Relaxed structures from a DFT study of Nb on W's site next to interstitial H in WSe2 (P63/mmc); 2H polytype, at the measured lattice

They can include metastable forms, forms that only their symmetry keeps from distorting, and reference structures, such as a clean host or a free molecule. Many lattices were held, and may come from another functional. Learned potentials proposed many of the starting structures, and made any amorphous part.

A supercell with the defect (1 H, 1 Nb, 48 Se and 23 W atoms), relaxed in r2SCAN:
73
Lattice="-9.846 5.6846 0 -9.846 -5.6846 0 3.282 0 12.96" pbc="T T T"
Se -8.195 -4.739 1.573
Se -13.117 -1.895 1.572
Se -9.834 -1.894 1.572
Se -6.554 -1.897 1.571
Se -3.271 -1.895 1.57
Se -14.758 0.947 1.571
Se -11.475 0.946 1.572
Se -8.194 0.947 1.572
Se -4.91 0.949 1.572
Se -1.631 0.947 1.571
Se -9.833 3.789 1.573
Se -6.554 3.788 1.572
W -9.834 -3.789 3.238
W -6.552 -3.79 3.238
W -14.756 -0.948 3.238
W -11.474 -0.947 3.238
W -8.192 -0.947 3.238
W -4.91 -0.947 3.236
W -1.628 -0.947 3.238
W -13.115 1.894 3.237
W -9.833 1.895 3.239
W -6.55 1.895 3.238
W -3.268 1.895 3.239
W -8.192 4.737 3.24
Se -8.194 -4.737 4.905
Se -13.116 -1.895 4.904
Se -9.834 -1.895 4.904
Se -6.551 -1.896 4.904
Se -3.271 -1.896 4.903
Se -14.757 0.947 4.903
Se -11.476 0.947 4.904
Se -8.192 0.946 4.904
Se -4.911 0.947 4.904
Se -1.628 0.947 4.904
Se -9.835 3.79 4.906
Se -6.551 3.788 4.905
Se -11.5 -0.953 8.049
Se -1.681 -0.907 8.022
Se -9.837 1.848 8.022
Se -13.168 1.877 8.038
Se -8.184 4.756 8.025
Se -9.858 -3.787 8.055
Se -6.578 -3.79 8.052
Se -8.209 -0.959 8.053
Se -14.78 -0.95 8.051
Se -4.939 -0.946 8.053
Se -6.573 1.894 8.056
Se -3.299 1.905 8.053
W -8.215 -4.731 9.721
W -13.142 -1.889 9.721
W -9.859 -1.894 9.721
W -6.572 -1.901 9.721
W -3.309 -1.886 9.722
W -14.796 0.938 9.721
W -11.498 0.926 9.721
W -8.205 0.93 9.721
W -4.935 0.947 9.721
W -1.66 0.966 9.721
H -11.54 2.814 9.722
Nb -9.833 3.802 9.721
W -6.569 3.79 9.721
Se -9.856 -3.785 11.387
Se -6.578 -3.789 11.391
Se -14.778 -0.95 11.392
Se -11.499 -0.953 11.393
Se -8.209 -0.958 11.389
Se -4.938 -0.945 11.39
Se -1.678 -0.906 11.421
Se -9.834 1.849 11.42
Se -13.167 1.877 11.406
Se -6.573 1.894 11.386
Se -3.299 1.904 11.388
Se -8.182 4.756 11.417

A supercell with the defect (1 H, 1 Nb, 48 Se and 23 W atoms), relaxed in HSE06:
73
Lattice="-9.846 5.6846 0 -9.846 -5.6846 0 3.282 0 12.96" pbc="T T T"
Se -8.193 -4.738 1.587
Se -13.116 -1.895 1.586
Se -9.833 -1.893 1.586
Se -6.552 -1.896 1.586
Se -3.269 -1.895 1.585
Se -14.757 0.947 1.586
Se -11.474 0.947 1.587
Se -8.193 0.947 1.587
Se -4.909 0.95 1.586
Se -1.629 0.947 1.586
Se -9.832 3.79 1.587
Se -6.553 3.789 1.587
W -9.832 -3.788 3.24
W -6.551 -3.789 3.24
W -14.755 -0.947 3.24
W -11.473 -0.947 3.24
W -8.19 -0.947 3.24
W -4.909 -0.946 3.238
W -1.627 -0.947 3.24
W -13.114 1.895 3.239
W -9.832 1.895 3.241
W -6.55 1.895 3.24
W -3.267 1.896 3.241
W -8.191 4.737 3.242
Se -8.193 -4.736 4.894
Se -13.115 -1.895 4.893
Se -9.833 -1.894 4.893
Se -6.549 -1.895 4.893
Se -3.27 -1.895 4.892
Se -14.756 0.948 4.893
Se -11.474 0.948 4.894
Se -8.191 0.947 4.894
Se -4.91 0.948 4.893
Se -1.627 0.948 4.894
Se -9.834 3.791 4.895
Se -6.55 3.789 4.894
Se -1.683 -0.908 8.034
Se -9.839 1.847 8.035
Se -13.169 1.876 8.05
Se -8.183 4.756 8.034
Se -9.859 -3.787 8.066
Se -6.579 -3.79 8.063
Se -14.782 -0.951 8.062
Se -11.5 -0.954 8.059
Se -8.211 -0.959 8.064
Se -4.942 -0.946 8.063
Se -6.574 1.893 8.067
Se -3.301 1.904 8.064
W -8.216 -4.732 9.719
W -13.142 -1.89 9.719
W -9.861 -1.894 9.719
W -6.573 -1.901 9.72
W -3.312 -1.887 9.719
W -14.796 0.938 9.72
W -11.501 0.924 9.719
W -8.206 0.93 9.719
W -4.936 0.946 9.72
W -1.661 0.965 9.719
H -11.54 2.813 9.719
Nb -9.833 3.802 9.719
W -6.57 3.788 9.719
Se -9.857 -3.787 11.371
Se -6.58 -3.79 11.377
Se -14.78 -0.952 11.376
Se -11.501 -0.955 11.38
Se -8.211 -0.958 11.375
Se -4.939 -0.945 11.377
Se -1.68 -0.908 11.404
Se -9.837 1.848 11.404
Se -13.168 1.876 11.39
Se -6.575 1.893 11.372
Se -3.299 1.904 11.375
Se -8.183 4.755 11.402

A supercell with the defect (1 H, 1 Nb, 48 Se and 23 W atoms), relaxed in PBEsol:
73
Lattice="-9.846 5.6846 0 -9.846 -5.6846 0 3.282 0 12.96" pbc="T T T"
Se -8.193 -4.739 1.569
Se -13.116 -1.896 1.569
Se -9.833 -1.896 1.569
Se -6.553 -1.897 1.568
Se -3.269 -1.896 1.567
Se -14.757 0.946 1.568
Se -11.474 0.945 1.568
Se -8.193 0.946 1.569
Se -4.909 0.947 1.569
Se -1.63 0.945 1.568
Se -9.832 3.788 1.57
Se -6.553 3.788 1.568
W -9.832 -3.79 3.238
W -6.55 -3.791 3.239
W -14.755 -0.949 3.238
W -11.473 -0.948 3.238
W -8.19 -0.948 3.239
W -4.909 -0.948 3.237
W -1.626 -0.948 3.238
W -13.113 1.894 3.237
W -9.831 1.894 3.24
W -6.549 1.894 3.238
W -3.267 1.894 3.239
W -8.19 4.736 3.24
Se -8.192 -4.738 4.909
Se -13.115 -1.896 4.908
Se -9.833 -1.896 4.908
Se -6.55 -1.896 4.908
Se -3.27 -1.897 4.907
Se -14.756 0.947 4.907
Se -11.474 0.946 4.908
Se -8.191 0.946 4.909
Se -4.91 0.946 4.907
Se -1.627 0.946 4.908
Se -9.833 3.789 4.91
Se -6.55 3.787 4.909
Se -6.578 -3.789 8.047
Se -11.501 -0.955 8.044
Se -8.212 -0.958 8.048
Se -14.782 -0.949 8.047
Se -4.942 -0.944 8.048
Se -1.681 -0.908 8.021
Se -13.166 1.879 8.037
Se -9.839 1.85 8.02
Se -3.301 1.905 8.048
Se -8.186 4.757 8.021
Se -9.859 -3.787 8.052
Se -6.575 1.895 8.053
W -8.215 -4.732 9.72
W -13.145 -1.888 9.72
W -9.861 -1.894 9.72
W -6.574 -1.901 9.721
W -3.311 -1.882 9.722
W -14.797 0.939 9.721
W -11.497 0.923 9.721
W -8.208 0.93 9.721
W -4.937 0.949 9.721
W -1.663 0.965 9.721
H -11.535 2.817 9.722
Nb -9.835 3.802 9.721
W -6.571 3.792 9.72
Se -9.857 -3.787 11.389
Se -6.579 -3.789 11.394
Se -11.501 -0.955 11.398
Se -8.212 -0.958 11.393
Se -14.78 -0.949 11.395
Se -4.941 -0.942 11.395
Se -1.678 -0.907 11.422
Se -13.166 1.879 11.407
Se -9.836 1.851 11.422
Se -6.575 1.896 11.389
Se -3.3 1.905 11.393
Se -8.184 4.756 11.42

A supercell with the defect (1 H, 1 Nb, 48 Se and 23 W atoms), relaxed in RPBE:
73
Lattice="-9.846 5.6846 0 -9.846 -5.6846 0 3.282 0 12.96" pbc="T T T"
Se -13.122 -1.894 1.55
Se -9.839 -1.895 1.549
Se -3.276 -1.894 1.548
Se -14.763 0.947 1.549
Se -8.199 0.949 1.55
Se -4.916 0.948 1.549
Se -8.2 -4.737 1.55
Se -6.558 -1.896 1.55
Se -11.479 0.947 1.551
Se -1.635 0.947 1.551
Se -9.839 3.789 1.55
Se -6.558 3.789 1.552
W -9.837 -3.788 3.24
W -6.556 -3.79 3.24
W -14.76 -0.946 3.24
W -11.478 -0.947 3.24
W -8.196 -0.946 3.24
W -4.914 -0.946 3.238
W -1.632 -0.947 3.24
W -13.12 1.896 3.238
W -9.836 1.896 3.242
W -6.555 1.895 3.24
W -3.273 1.896 3.24
W -8.197 4.738 3.241
Se -8.199 -4.736 4.931
Se -13.121 -1.894 4.93
Se -9.839 -1.893 4.93
Se -6.556 -1.894 4.928
Se -3.276 -1.895 4.929
Se -14.762 0.949 4.929
Se -11.48 0.947 4.929
Se -8.197 0.947 4.93
Se -4.915 0.948 4.93
Se -1.633 0.948 4.929
Se -9.839 3.791 4.932
Se -6.556 3.789 4.929
Se -9.852 -3.789 8.032
Se -6.573 -3.791 8.027
Se -14.776 -0.951 8.027
Se -11.495 -0.957 8.022
Se -8.207 -0.959 8.027
Se -4.938 -0.945 8.027
Se -1.673 -0.911 7.998
Se -13.16 1.878 8.013
Se -9.833 1.852 7.998
Se -6.57 1.893 8.031
Se -3.294 1.903 8.026
Se -8.181 4.755 8
W -8.21 -4.734 9.72
W -13.138 -1.891 9.719
W -9.855 -1.895 9.72
W -6.57 -1.902 9.72
W -3.307 -1.883 9.719
W -14.79 0.938 9.72
W -11.492 0.921 9.719
W -8.203 0.93 9.719
W -4.931 0.948 9.719
W -1.657 0.963 9.72
H -11.53 2.815 9.719
Nb -9.828 3.802 9.719
W -6.567 3.789 9.719
Se -9.851 -3.788 11.408
Se -6.572 -3.79 11.414
Se -14.774 -0.951 11.413
Se -11.495 -0.955 11.417
Se -8.206 -0.959 11.412
Se -4.935 -0.944 11.412
Se -1.671 -0.911 11.44
Se -13.159 1.878 11.425
Se -9.832 1.852 11.439
Se -6.569 1.894 11.408
Se -3.294 1.903 11.412
Se -8.18 4.753 11.44
